Calculated properties

Within hybrid DFT (HSE06), rhombohedral LaGaIn<sub>2</sub>O<sub>6</sub> [R-3, no. 148] (remark: doubtful) is found to have a directionally averaged hole effective mass (harmonic mean) of 1.735 m₀.

BeCd3Te3Se [R3m] was studied in DFT (r2SCAN), where its directionally averaged hole effective mass (harmonic mean) equals 0.373 m₀, its highest zone-center phonon frequency of the computed cell equals 400.2 cm⁻¹ and its BeCd<sub>3</sub>Se<sub>4</sub>–BeCd<sub>3</sub>Te<sub>4</sub> mixing energy (P-43m endmembers as reference) equals 13.03 meV/atom.

K2SnHfTeSe3 [Pm] was studied in mBJ, where its directionally averaged hole effective mass (harmonic mean) equals 0.372 m₀.

Within r²SCAN+rVV10, monoclinic ordered In<sub>0.4</sub>Ga<sub>0.4</sub>Al<sub>0.2</sub>As<sub>0.4</sub>Sb<sub>0.6</sub> [Cm, no. 8] is found to have a directionally averaged hole effective mass (harmonic mean) of 0.091 m₀ and a Ga<sub>4</sub>AlAs<sub>2</sub>Sb<sub>3</sub>–In<sub>4</sub>AlAs<sub>2</sub>Sb<sub>3</sub> mixing energy (Cm endmembers as reference) of 3.824 meV/atom.

hexagonal CaZn<sub>2</sub>O<sub>3</sub> [P6<sub>3</sub>mc, no. 186] was studied in r²SCAN+D4, where its directionally averaged hole effective mass (harmonic mean) equals 1.165 m₀.

Within HISS, orthorhombic In<sub>3</sub>Ga<sub>2</sub>Sb<sub>3</sub>Te<sub>3</sub> [Pmm2, no. 25] is found to have a directionally averaged hole effective mass (harmonic mean) of 0.403 m₀ and a Ga<sub>5</sub>Sb<sub>3</sub>Te<sub>3</sub>–In<sub>5</sub>Sb<sub>3</sub>Te<sub>3</sub> mixing energy (Pmm2 endmembers as reference) of 4.388 meV/atom.

cubic CaMgSi [F-43m, no. 216] was studied in DFT (LDA), where its directionally averaged hole effective mass (harmonic mean) equals 1.135 m₀.

Within DFT-PBEsol, rhombohedral BaPbTe<sub>2</sub> [R3m, no. 160] is found to have a directionally averaged hole effective mass (harmonic mean) of 0.790 m₀, a Hill-averaged shear modulus G<sub>H</sub> of 17.25 GPa, a Hill Young's modulus E<sub>H</sub> of 44.70 GPa, an elastic stiffness constant C<sub>11</sub> of 51.36 GPa and an elastic stiffness constant C<sub>12</sub> of 26.02 GPa.

Within r²SCAN+D3(BJ)-ATM, LiLuSiCO6 [R3] (remark: doubtful) is found to have a directionally averaged hole effective mass (harmonic mean) of 3.091 m₀.

Within DFT (LDA), CaInAlCl2F4 [C2] is found to have a directionally averaged hole effective mass (harmonic mean) of 0.888 m₀ and a CaInAlF<sub>6</sub>–CaInAlCl<sub>6</sub> mixing energy (P312 endmembers as reference) of -27.26 meV/atom.

Within DFT (r2SCAN), BiGaSO6 [P312] is found to have a directionally averaged hole effective mass (harmonic mean) of 0.612 m₀.

orthorhombic Mg<sub>2</sub>Be<sub>3</sub>S<sub>4</sub>Se [Imm2, no. 44] was studied in MS1, where its directionally averaged hole effective mass (harmonic mean) equals 0.790 m₀.

monoclinic MgWS<sub>4</sub> [C2/c, no. 15] was studied in rVV10 (remark: doubtful), where its directionally averaged hole effective mass (harmonic mean) equals 0.422 m₀.

BeLi2Cl4 [I-42m] was studied in DFT-PBEsol (remark: doubtful), where its directionally averaged hole effective mass (harmonic mean) equals 2.985 m₀.

MgAl2GeN4 [I-4] was studied in AM05 (remark: doubtful), where its directionally averaged hole effective mass (harmonic mean) equals 1.469 m₀.

SrSnS3 [C2/m] was studied in AM05, where its directionally averaged hole effective mass (harmonic mean) equals 0.605 m₀.

Within rVV10, rhombohedral Bi<sub>3</sub>SbSe<sub>2</sub>Te<sub>4</sub> [R3m, no. 160] (remark: doubtful: the gap is so narrow that the bands may be inverted) is found to have a directionally averaged hole effective mass (harmonic mean) of 0.118 m₀.

orthorhombic TiSi<sub>3</sub>C<sub>4</sub> [Pmm2, no. 25] was studied in GFN1-xTB (tight binding) (remark: doubtful), where its directionally averaged hole effective mass (harmonic mean) equals 2.528 m₀.

Within DFT (r2SCAN), Cs3La3Te2S4 [P1] (remark: doubtful) is found to have a directionally averaged hole effective mass (harmonic mean) of 1.538 m₀.

Within DFT (LDA), RbAg2Cl3 [Immm] is found to have a directionally averaged hole effective mass (harmonic mean) of 0.875 m₀.

monoclinic Na<sub>2</sub>HgSiS<sub>3</sub>Se [Cm, no. 8] was studied in DFT-PBEsol (remark: doubtful), where its directionally averaged hole effective mass (harmonic mean) equals 1.078 m₀.

TiSi5C6 [P3m1] was studied in DFT (LDA), where its directionally averaged hole effective mass (harmonic mean) equals 0.813 m₀.

Within DFT-PBEsol, orthorhombic Cs<sub>2</sub>CaICl<sub>3</sub> [Immm, no. 71] (remark: doubtful) is found to have a directionally averaged hole effective mass (harmonic mean) of 1.705 m₀.

Within DFT (LDA), monoclinic ordered LaPtI<sub>0.5</sub>Br<sub>0.5</sub> [C2/m, no. 12] (remark: doubtful) is found to have a directionally averaged hole effective mass (harmonic mean) of 0.776 m₀.